DFT results

CaAuAs (P-6m2), (11-20) surface, 15.2 Å film
functional: r2SCAN meta-GGA
computed bandgap: 0.00 eV